| Crystal | Space group | Case | Functional | Calculated band gap E<sub>g</sub> [eV] |
|---|---|---|---|---|
| TiSi3C4 | R3m | - | HSE06 | 1.81 |
| AlTa<sub>4</sub>W<sub>5</sub> | P4/mmm | +1% biaxial strain in the (001) plane | optB88-vdW | 0.00 |